DFT results

Crystal & Space group & System & Theory & Remark & Result \\
\hline
β-Ga$_2$O$_3$ & - & complex of the O vacancy and Ti substituting for Ga, Ga site with 6 O neighbours at a mean 2.00 Å and O site with 3 Ga neighbours at a mean 1.87 Å, magnetic moment 1 μ_B at q = +2 and 0 μ_B at q = +1, metastable configuration at q = +2 & DD-r2SCAN & one charge is never the lowest (negative U); the pair isn't bound at some charges; such values missed their lab check & vertical optical emission energy, conduction band to defect, charge +2 before capture 1.60 eV; optical ionization energy (vertical) for electron detrapping from charge +1 4.48 eV \\
clean (001) surface of silicon with 2×1 periodicity & - & reaction GeH3CH3(g) → GeH2CH3* + H* (dissociative adsorption) at neighbouring atoms of two dimers in one row (bare Si and bare Si), 2.36 nm² surface cell & r2SCAN+rVV10 & this method missed its lab check on barriers & activation energy from the adsorbed state 0.46 eV \\
amorphous In-Zn oxide (In:Zn = 1:5) & - & O atom (bonded to 4 Zn; 1.89 Å from the defect) at an O vacancy (charge +2; the missing O was bonded to 4 Zn; nearest metals Zn at 1.7 Å, Zn at 2.4 Å, Zn at 2.7 Å, Zn at 2.9 Å and In at 3.1 Å) & LAK on r2SCAN geometries & such values missed their lab check; a learned potential made the glass; includes a lasting rearrangement of the glass & electric quadrupole coupling constant C_Q of the O-17 nucleus 2.87 MHz \\
wurtzite-phase Al$_{0.67}$Sc$_{0.33}$N(0001) layer between two molybdenum (110) contacts held at the same potential & - & 8 cation planes thick, ordered alloy with zigzag chains of the rarer cation, bcc Mo strained to fit the film, single domain, with 1/3 F added for each outermost cation at its top interface, polarized away from the top interface, planes counted from the interface that the polarization points away from & r2SCAN+rVV10 & not checked against measurements; an interface reacted & mean net Bader charge on the cations of cation layer 1 2.21 e; mean net Bader charge on the cations of cation layer 2 2.23 e; mean net Bader charge on the cations of cation layer 3 2.23 e; mean net Bader charge on the cations of cation layer 4 2.23 e; mean net Bader charge on the cations of cation layer 5 2.22 e; mean net Bader charge on the cations of cation layer 6 2.22 e \\
the reaction CH3CH2I* → C2H5* + I* on Ru(0001) precovered with 5.9 Cl per nm² & - & 1.02 nm² cell & harmonic transition-state theory on rev-vdW-DF2 & this method missed its lab check on clean surfaces' barriers; any barrier to entering the layer is left out & log10 of the reactive sticking probability at 300 °C, assuming no blocking by the layer -2.8 \\
gas-phase electron-impact dissociative ionization e + LaCl$_3$(CO) → LaCl$_2$(CO)⁺ + Cl + 2e & - & - & r2SCAN-D4//ωB97X-D3(BJ) & not checked against measurements & thermochemical reaction threshold ΔE(0 K) 11.15 eV \\
wurtzite AlN with Mg on 25% of the cation sites and Zr on 25% of the cation sites, with the dopants filling adjacent basal planes in turn & - & stress-free, Al24Mg12Zr12N48 cell, lowest unconstrained path found for polarization reversal in 48 formula units & PBEsol & not checked against measurements; its saddle is one of uniform reversal & polarization switching barrier 35.9 meV per formula unit \\
sapphire (Al$_2$O$_3$) & - & complex of Y substituting for Al and C substituting for O, charge +3, spin 1/2, about C1 symmetry, nucleus: Al with 5 O at 1.83 to 1.99 Å and 1 C at 2.19 Å, 2.19 Å from the atom with the most spin & DD-PBE0 on HSE06 geometries & the isotropic part lacks core polarization & a$_{iso}$(²⁷Al) 5.31 MHz; ²⁷Al dipolar hyperfine coupling b (A$_∥$ = a$_{iso}$ + 2b) 4.97 MHz \\
extra Ti atom in fluorosilicate glass (SiOF) with 7% F & - & ensemble mean over amorphous models, lowest-energy site in each & DD-PBE0 on r2SCAN geometries & not checked against measurements; the glass is a bond-switching model & (3+/2+) defect level above the top of the valence band 2.56 eV; (2+/1+) defect level above the top of the valence band 6.66 eV; (1+/0) defect level above the top of the valence band 6.79 eV \\
Si$_3$Ge (space group P-4m2) in which Mn replaces 6.25% of the Ge atoms (7.5×10²⁰ cm⁻³) & - & ordered alloy, periodically repeated neutral dopants, lattice constants fixed at the undoped r2SCAN values, no SOC & HSE06 on r2SCAN geometries & not checked against measurements; its carriers are neither clearly free nor bound; the valence band edge is ill-defined & band center of the minority-spin Mn d impurity band in the conduction band relative to E$_{VBM}$ 2.35 eV; onset of the minority-spin Mn d-derived conduction-band states above the VBM 1.67 eV; upper edge of the minority-spin Mn d resonance in the conduction band relative to the VBM 3.23 eV; minority-spin Mn d-level occupancy in the CB 0.0 %; on-site Mn contribution to the minority-channel Mn d state in the conduction band 36 % \\
bixbyite In2O3 & Ia-3 & F on O's site next to a vacancy of In, on the In site with 6 O neighbours at a mean 2.19 Å, net spin 2 μB at charge +2 and 1 μB at charge +1 & DD-r2SCAN & the same atoms are lower as another defect; such values missed their lab check & vertical optical emission energy, conduction band to defect, charge +2 before capture 1.18 eV; optical ionization energy (vertical) for electron detrapping from charge +1 3.42 eV \\
clean Rh(111) & - & band of the Co-C stretch of C bonded to Co, O and three Rh (mixed with the symmetric Rh-C stretch of C bonded to Co, O and three Rh; the higher in wavenumber of 2 such; one mode per cell) at the reacting site after the step CoCp(CO)2 → Co(C5H5)(CO)* + CO*, cell area 1.0 nm² & PBEsol & not checked against measurements; the product may have lower forms & per-cell infrared absorption intensity for light polarized normal to the surface 12 km/mol \\
α-cristobalite SiO2(101) with 4.9 single silanols per nm² & - & band of the bend of OH bonded to Si (mixed with the bend of OH bonded to Mo; Mo-O stretch of O bonded to Mo; the higher in wavenumber of 2 such; one mode per cell) at the reacting site after the step O-MoOCl3* + H2O → O-MoOCl2(OH)* + HCl (earlier: MoOCl4 binds at O-H and loses Cl as HCl), 1.6 nm² cell & rev-vdW-DF2 & not checked against measurements; the product may have lower forms & per-cell infrared absorption intensity for light polarized normal to the surface 270 km/mol \\
Si$_3$H$_8$(ads) → SiH$_3$SiHSiH$_3$(ads) + H(ads) on Si-terminated tetragonal MoSi$_2$(112), (CH$_3$)$_3$CN-precovered at 2.4 nm⁻² & - & surface cell area 1.65 nm² & RPBE//rev-vdW-DF2 & not checked against measurements; the layer rearranges into a higher form than its reference, and a lower one may exist & ΔE of reaction with adsorbates at infinite separation -0.01 eV \\
amorphous In-Ga-Zn oxide (In:Ga:Zn = 3:1:1) & - & O atom (bonded to 1 In and 2 Ga; 3.37 Å from the defect) at an O vacancy holding two H (charge 0; as two H on metals; the missing O was bonded to 1 In and 2 Ga; nearest metals Ga at 2.0 Å, Ga at 2.2 Å, In at 2.7 Å, In at 3.4 Å and In at 3.6 Å) & r2SCAN & not checked against measurements; a learned potential made the glass; with the core hole its sign may differ & initial-state O 1s core-level binding energy shift relative to the O average in the defect-free film -0.20 eV; initial-state chemical shift of the O 1s XPS binding energy from the same atom's defect-free value 0.35 eV \\
hexagonal La$_2$O$_3$ & P$\bar{3}$m1 & Fe substituting for La & r2SCAN & - & net atomic charge of Fe from Bader analysis, defect charge state +3 1.90 e; net atomic charge of Fe from Bader analysis, defect charge state +2 1.85 e; net atomic charge of Fe from Bader analysis, defect charge state +1 1.79 e; net atomic charge of Fe from Bader analysis, defect charge state 0 1.71 e; net atomic charge of Fe from Bader analysis, defect charge state -1 1.28 e; net atomic charge of Fe from Bader analysis, defect charge state -2 0.76 e \\
wurtzite GaN & P63mc & As on N's site next to Li on Ga's site, charge +1, spin 1/2, about C1 symmetry, nucleus: Ga with 4 N at 1.93 to 1.97 Å and 1 Li at 2.58 Å, 4.12 Å from the atom with the most spin & DD-PBE0 on HSE06 geometries & a lower, rearranged state exists; the isotropic part lacks core polarization & A$_{iso}$(⁶⁹Ga) -21.6 MHz; ⁶⁹Ga anisotropic hyperfine parameter b (A∥ = a + 2b) 1.92 MHz \\
amorphous phase of In-Ga-Zn-O with 2:3:1 cation stoichiometry & - & Ga atom (bonded to 4 O; 2.41 Å from the defect) at interstitial H (charge -1; as a hydroxyl; nearest metals Ga at 2.4 Å, Ga at 2.8 Å, Zn at 2.8 Å, In at 2.9 Å and In at 3.1 Å) & r2SCAN & such values missed their lab check; a learned potential made the glass; it may ionize in a larger cell; metals trap two of the electrons, and in HSE06 such forms are almost never as stable as charge +1; includes a lasting rearrangement of the glass & ⁷¹Ga quadrupolar coupling constant C_Q 14.8 MHz; EFG asymmetry parameter η 0.30 \\
wurtzite BeO with Mg on 16.7% of the cation sites & - & stress-free, one quasi-random Be40Mg8O48 cell, uniform polarization reversal through the layered hexagonal structure & LDA & not checked against measurements & polarization switching barrier 271.5 meV per formula unit; relative energy of the reversed state (initial state = 0, dopants not redistributed) 0.2 meV per formula unit \\
decomposition of surface-bound CH$_3$OH to surface-bound CH$_3$O and H on Mo(110) with 12.5 coadsorbed CO per nm² & - & surface cell area 1.12 nm² & optB88-vdW//rev-vdW-DF2 & not checked against measurements & ΔE of reaction with adsorbates at infinite separation -0.82 eV \\
the reaction Hf(NH)F3* → HfNF3* + H* on Hf/N-terminated HfN(100) & - & - & rev-vdW-DF2 & the barrier may be too low, as DFT didn't follow the whole path & stretched N-H bond length in the TS geometry (bond breaking) 1.40 angstrom; modulus of the imaginary harmonic frequency of the transition structure on a rigid slab 1334 cm^-1; total net Bader charge of the adsorbed species in the TS geometry -1.56 e; ΔE$_{ZPE}$‡ for the forward reaction -0.12 eV \\
vitreous WO$_3$ & - & reaction W-O + HBr → W-Br + H-O of one molecule with one W-O bond, at one 1.69 Å bond picked as typical, with the attacked W bonded to 5 O, and the leaving O to 1 W, at the transition state & r2SCAN+rVV10 & a learned potential made the glass; its cells are open ones, with large voids; the attacked bond doesn't fully break & Bader effective charge of the W being attacked 3.02 e; q$_{Bader}$(leaving O) -1.05 e; Bader charge on the Br atom of the molecule -0.58 e; Bader charge of the transferred hydrogen 0.60 e \\
Al$_2$O$_3$/As-terminated In$_{0.5}$Ga$_{0.5}$As(001) & - & Ga atom (bonded to 3 As at 2.45 to 2.57 Å and 1 S at 2.52 Å; bonded to the added S; 2.6 Å into the In0.5Ga0.5As from the interface) at an As dangling bond (backed by one As, one Ga and one In) with S in place of the As (charge 0; 1.3 Å into the In0.5Ga0.5As from the interface) in a stack & r2SCAN ΔSCF on HSE06 geometries & atoms' shifts narrowly missed their lab check; one small model of the interface; the alloy is an ordered stand-in & Ga 2p core-level shift relative to the mean binding energy inside defect-free In$_{0.5}$Ga$_{0.5}$As 0.15 eV \\
reaction Ir(EtCp)(cod)* + O* → Ir(cyclo[CCH2CH2CHCHCH2CH2CH])(EtCp)* + OH* on Ir(211) precovered with 7.7 O per nm² & - & 1.82 nm² cell, cod: 1,5-cyclooctadiene & rev-vdW-DF2 & - & stretched C-H bond length in the TS geometry (bond breaking) 1.54 angstrom; H–O distance in the transition state, forming bond 1.10 angstrom; modulus of the imaginary harmonic frequency of the transition structure on a rigid slab 501 cm^-1; total net Bader charge of the adsorbed species in the TS geometry 0.21 e; ΔE$_{ZPE}$‡ for the forward reaction -0.16 eV \\